Simulation summary

formula & symmetry & case & theory & result \\
\hline
β-silicon nitride & - & interstitial O & PBE0 & metastable (0/1-) defect level above the top of the valence band 2.92 eV \\
ordered Hf$_{0.5}$Zr$_{0.5}$O$_2$ & Pc & Y substituting for Zr adjacent to Y substituting for Hf, chemically ordered alloy & DFT (r2SCAN) & metastable (0/1-) defect level above the top of the valence band -0.01 eV; metastable (1-/2-) defect level above the top of the valence band 0.13 eV \\